monoclinic Cu2ZnGa2Te5 (C2, #5) by DFT (r2SCAN) → magnetic moment 0.00 μB per atom
tetragonal BaIn4Pb4 (I4/mmm, #139) by DFT (r2SCAN) → magnetic moment 0.00 μB per atom